Simulation summary

According to PBEsol, Pt7Ni2 (space group P-31m) (+2.4% biaxial strain in the (11-20) plane) has a volume of 14.6 Å³/atom.
At the PBEsol level, AlB$_{2}$InP$_{4}$ (space group Pmm2, No. 25) shows a volume of 16.6 Å³/atom.
At the TM level, As$_{2}$CaMn$_{2}$ (space group P$\bar{3}$m1, No. 164) (remark: not the ground state) shows a volume of 18.7 Å³/atom.
At the rVV10 level, CuLa$_{2}$Zn (space group R3m, No. 160) shows a volume of 26.6 Å³/atom.